{"compound": "Sb4MnSe8", "space_group": "R-3m", "system": "constrained to the Ti4MnSe8 lattice", "method": "TASK", "density of states within about 0.4 eV of the Fermi energy [states/eV per atom]": 0.236, "near-E_F spin polarization [%]": 6.50, "highest spin magnetic moment among all atomic sites [μ_B]": 3.911}
{"compound": "Ni6SiGe", "space_group": "R-3m", "system": "+1.5% axial strain along [0001] at fixed cross-section", "method": "DFT-PBEsol", "density of states within about 0.4 eV of the Fermi energy [states/eV per atom]": 0.672, "energy difference ΔE with respect to the unstrained lattice [meV per atom]": 2.639, "uniaxial stress (tension positive) [GPa]": 5.717}
{"compound": "ScPd2Ni", "space_group": "P4/mmm", "system": "alternating spin-up and spin-down (110) planes", "method": "DFT-r2SCAN", "density of states within about 0.4 eV of the Fermi energy [states/eV per atom]": 0.850, "highest spin magnetic moment among all atomic sites [μ_B]": 0.001}
{"compound": "Ca6VSO7", "space_group": "F-43m", "method": "DFT-PBEsol", "remark": "doubtful: the average over energy may be far from the value at the Fermi level itself, and can even change the other way", "density of states within about 0.4 eV of the Fermi energy [states/eV per atom]": 0.273}
{"compound": "Pb2Bi2S7", "space_group": "Imma", "method": "DFT-PBEsol", "remark": "doubtful", "density of states within about 0.4 eV of the Fermi energy [states/eV per atom]": 0.262}
{"compound": "Mg2Pt4AlGa3", "space_group": "Pmm2", "method": "DFT-PBEsol", "density of states within about 0.4 eV of the Fermi energy [states/eV per atom]": 0.338, "energy relative to the ordered Fmm2 structure [meV per atom]": 0.176}
{"compound": "NbZrGe2O8", "space_group": "P-42m", "method": "TASK", "density of states within about 0.4 eV of the Fermi energy [states/eV per atom]": 0.145}
{"compound": "AgSnBi", "space_group": "P-43m", "method": "HSE12+SOC", "density of states within about 0.4 eV of the Fermi energy [states/eV per atom]": 0.444}
{"compound": "USn3", "space_group": "P4/mmm", "system": "+4.5% biaxial strain in the (110) plane, other dimensions held", "method": "DFT-HSE06", "density of states within about 0.4 eV of the Fermi energy [states/eV per atom]": 0.451, "highest spin magnetic moment among all atomic sites [μ_B]": 2.619}
{"compound": "Nb3AlN2", "space_group": "P6_3/mmc", "system": "biaxially strained by -3% in the (0001) plane, cell otherwise fixed", "method": "DFT-r2SCAN", "density of states within about 0.4 eV of the Fermi energy [states/eV per atom]": 0.597, "energy difference ΔE with respect to the unstrained lattice [meV per atom]": 34.06, "average in-plane stress (tensile positive) [GPa]": -11.16}
{"compound": "Hf4Ag3AuCu16", "space_group": "P-43m", "system": "at 1.5 gigapascals", "method": "DFT-r2SCAN", "density of states within about 0.4 eV of the Fermi energy [states/eV per atom]": 0.415}
{"compound": "Nb2WSi3C6", "space_group": "P3m1", "method": "LAK", "density of states within about 0.4 eV of the Fermi energy [states/eV per atom]": 0.269}
{"compound": "Zr6FeGa5", "space_group": "Immm", "method": "GAM", "density of states within about 0.4 eV of the Fermi energy [states/eV per atom]": 0.747, "near-E_F spin polarization [%]": -4.57, "highest spin magnetic moment among all atomic sites [μ_B]": 2.533}
{"compound": "Al3VC2P2", "space_group": "P-3m1", "method": "DFT-HSE06", "density of states within about 0.4 eV of the Fermi energy [states/eV per atom]": 0.268}
{"compound": "Ir3CuAl4", "space_group": "P4/mmm", "method": "OFR2", "density of states within about 0.4 eV of the Fermi energy [states/eV per atom]": 0.217}
{"compound": "Fe3In2B2", "space_group": "Cmmm", "system": "in the ferromagnetic phase", "method": "DFT-r2SCAN", "density of states within about 0.4 eV of the Fermi energy [states/eV per atom]": 0.488, "near-E_F spin polarization [%]": -34.92, "highest spin magnetic moment among all atomic sites [μ_B]": 2.681}
{"compound": "Mg2ScPd9", "space_group": "R-3m", "method": "DFT-PBEsol", "density of states within about 0.4 eV of the Fermi energy [states/eV per atom]": 0.657}
{"compound": "bilayer nickelate La3Ni2O6", "system": "(001) biaxial strain, ε = +2.4%", "method": "AM05", "density of states within about 0.4 eV of the Fermi energy [states/eV per atom]": 0.761}
{"compound": "Pb3Be4S3Te4", "space_group": "R3m", "method": "MGGAC", "density of states within about 0.4 eV of the Fermi energy [states/eV per atom]": 0.169}
{"compound": "CuRuSi2", "space_group": "P4/mmm", "system": "on the lattice of CuRuAl2", "method": "DFT-r2SCAN", "density of states within about 0.4 eV of the Fermi energy [states/eV per atom]": 0.411}
{"compound": "Mn3Se4", "space_group": "P63/m", "system": "spins alternating (0001) planes", "method": "DFT-PBEsol", "density of states within about 0.4 eV of the Fermi energy [states/eV per atom]": 0.600, "highest spin magnetic moment among all atomic sites [μ_B]": 3.053, "energy relative to the FM-initialized state [meV per Mn atom]": -90.66}
{"compound": "TiRuSi", "space_group": "Pnma", "system": "-4.5% biaxial strain in the (001) plane, other dimensions held", "method": "DFT-PBEsol", "density of states within about 0.4 eV of the Fermi energy [states/eV per atom]": 0.550, "energy difference ΔE with respect to the unstrained lattice [meV per atom]": 85.21, "average in-plane stress (tensile positive) [GPa]": -23.97}
{"compound": "TiNbW2Al12", "space_group": "Pmmm", "system": "under uniaxial strain of +1.5% in the [100] direction", "method": "HSE03", "density of states within about 0.4 eV of the Fermi energy [states/eV per atom]": 0.271}
{"compound": "UPdSb2", "space_group": "P4/nmm", "method": "PBEsol+SOC", "density of states within about 0.4 eV of the Fermi energy [states/eV per atom]": 1.458, "highest spin magnetic moment among all atomic sites [μ_B]": 1.427, "maximum absolute site-resolved orbital moment m_orb [μ_B]": 2.458}